{"formula": "rutile TiO2 with 1 Si for Ti in 8 formula units", "case": "(001) film at +2% biaxial strain, space group C2", "xc": "DFT-PBEsol", "remark": "not checked against measurements", "strain energy E_strain relative to the zero-stress cell [meV per formula unit]": 21.3, "mean biaxial stress (negative if compressive) [GPa]": 4.7}
{"formula": "perovskite SrTiO3", "case": "(001) film at -2% biaxial strain, space group I4cm", "xc": "DFT (LDA)", "remark": "not checked against measurements", "strain energy E_strain relative to the zero-stress cell [meV per formula unit]": 37.7, "mean biaxial stress (negative if compressive) [GPa]": -6.0}
{"formula": "MgO with the sodium chloride structure", "case": "(111) film at +2% biaxial strain, space group R-3m", "xc": "DFT-PBEsol", "remark": "not checked against measurements", "strain energy E_strain relative to the zero-stress cell [meV per formula unit]": 17.5, "mean biaxial stress (negative if compressive) [GPa]": 7.3}
{"formula": "perovskite LaAlO3", "case": "(001) film at +3% biaxial strain, space group Imma", "xc": "DFT (LDA)", "remark": "not checked against measurements", "strain energy E_strain relative to the zero-stress cell [meV per formula unit]": 99.0, "mean biaxial stress (negative if compressive) [GPa]": 9.9}
{"formula": "TiO2 (anatase)", "case": "(112) film at -3% biaxial strain, space group C2/c", "xc": "r2SCAN+rVV10", "remark": "not checked against measurements", "strain energy E_strain relative to the zero-stress cell [meV per formula unit]": 46.1, "mean biaxial stress (negative if compressive) [GPa]": -7.4}
{"formula": "rutile TiO2 with 1 Ti replaced by Zr in a supercell of 8 formula units", "case": "(001) film at +2% biaxial strain, space group P1", "xc": "DFT-PBEsol", "remark": "not checked against measurements", "strain energy E_strain relative to the zero-stress cell [meV per formula unit]": 23.5, "mean biaxial stress (negative if compressive) [GPa]": 5.4}
{"formula": "Sr4Ti3O10 (Ruddlesden-Popper)", "case": "(001) film at +3% biaxial strain, space group Aea2", "xc": "DFT-PBEsol", "remark": "not checked against measurements; the Ruddlesden-Popper cell can't hold tilts that may lower it", "strain energy E_strain relative to the zero-stress cell [meV per formula unit]": 243.5, "mean biaxial stress (negative if compressive) [GPa]": 5.2}
{"formula": "Ruddlesden-Popper Ba3Ti2O7", "case": "(001) film at 0% biaxial strain, space group Fmm2", "xc": "DFT-PBEsol", "remark": "not checked against measurements", "strain energy E_strain relative to the zero-stress cell [meV per formula unit]": 0.1, "mean biaxial stress (negative if compressive) [GPa]": 0.0}
{"formula": "rutile-phase TiO2 containing 2 Sc in place of Ti and 1 vacant O site per 8 formula units", "case": "lowest arrangement found, (110) film clamped to the lattice of RuO2, space group Imm2", "xc": "r2SCAN+rVV10", "remark": "not checked against measurements; for one orientation of the dopants", "strain energy E_strain relative to the zero-stress cell [meV per formula unit]": 53.4, "mean biaxial stress (negative if compressive) [GPa]": -6.6, "in-plane film strain due to the basal lattice mismatch (positive if tensile) [%]": -3.69, "in-plane strain imposed via lattice parameter c (positive = tensile) [%]": 1.68}
{"formula": "rutile-type TiO2 with 1 substitutional Al on the Ti sublattice and 1 interstitial H per 8-formula-unit cell", "case": "lowest arrangement found, (110) film at -2% biaxial strain, space group P1", "xc": "DFT-PBEsol", "remark": "not checked against measurements", "strain energy E_strain relative to the zero-stress cell [meV per formula unit]": 39.9, "mean biaxial stress (negative if compressive) [GPa]": -10.7}
{"formula": "Zr-substituted perovskite SrTiO3 (1 Zr on Ti sites per 4 formula units)", "case": "(001) film at +3% biaxial strain, space group P1", "xc": "DFT-PBEsol", "remark": "not checked against measurements; for one orientation of the dopants", "strain energy E_strain relative to the zero-stress cell [meV per formula unit]": 81.6, "mean biaxial stress (negative if compressive) [GPa]": 5.6}
{"formula": "rutile-type TiO2 with 1 substitutional Al on the Ti sublattice and 1 interstitial H per 8-formula-unit cell", "case": "lowest arrangement found, (110) film clamped to the lattice of IrO2, space group P1", "xc": "r2SCAN+rVV10", "remark": "not checked against measurements", "strain energy E_strain relative to the zero-stress cell [meV per formula unit]": 151.3, "mean biaxial stress (negative if compressive) [GPa]": 7.7, "in-plane film strain due to the basal lattice mismatch (positive if tensile) [%]": -2.29, "in-plane strain imposed via lattice parameter c (positive = tensile) [%]": 7.42}
{"formula": "perovskite-structured GdScO3", "case": "(001) film at +3% biaxial strain, space group Cc", "xc": "DFT (LDA)", "remark": "not checked against measurements", "strain energy E_strain relative to the zero-stress cell [meV per formula unit]": 227.8, "mean biaxial stress (negative if compressive) [GPa]": 4.8}
{"formula": "rutile-phase TiO2 containing 2 Al in place of Ti and 1 vacant O site per 16 formula units", "case": "lowest arrangement found, (100) film at +2% biaxial strain, space group P1", "xc": "DFT-PBEsol", "remark": "not checked against measurements; the rutile cell can't hold a distortion that may lower it", "strain energy E_strain relative to the zero-stress cell [meV per formula unit]": 22.0, "mean biaxial stress (negative if compressive) [GPa]": 5.7}
{"formula": "Sr3Ti2O7 (Ruddlesden-Popper)", "case": "(001) film at +3% biaxial strain, space group Cmc21", "xc": "DFT-PBEsol", "remark": "not checked against measurements", "strain energy E_strain relative to the zero-stress cell [meV per formula unit]": 188.9, "mean biaxial stress (negative if compressive) [GPa]": 5.2}
{"formula": "Be-doped rock-salt MgO (2 Be replacing Mg in 16 formula units)", "case": "one quasi-random cell, (001) film at +2% biaxial strain, space group P1", "xc": "r2SCAN+rVV10", "remark": "not checked against measurements", "strain energy E_strain relative to the zero-stress cell [meV per formula unit]": 11.9, "mean biaxial stress (negative if compressive) [GPa]": 5.0}